Computed values

| Formula | Space group | Method | Density of states within about 0.2 eV of the Fermi level [states/eV per atom] |
|---|---|---|---|
| Hf4PtRh | P4/mmm, no. 123 | optB88-vdW | 0.690 |